Simulation summary

We ran r2SCAN meta-GGA on tetragonal CaGe6Ru4 (I-42m) and found that its worst-axis ρ0λ is 123 ×10⁻¹⁶ Ω m².